Simulation summary

P$_{\mathrm{i}}$ in 3C-carborundum (q = +5) was studied in HSE06 hybrid DFT, where its distance between P and its 2 nearest C neighbours equals 1.75 Å, its spring constant along the P–C axis for each of the 2 nearest C atoms equals 15.0 eV/Å², its phosphorus–carbon separation for the 3rd to 4th closest neighbouring carbon atoms equals 1.89 Å, its radial force constant per pair for the 3rd to 4th shortest P–C distances equals 5.6 eV/Å², its d$_{NN}$(P–Si) equals 2.39 Å and its spring constant for stretching between phosphorus and the closest silicon atom equals 9.2 eV/Å².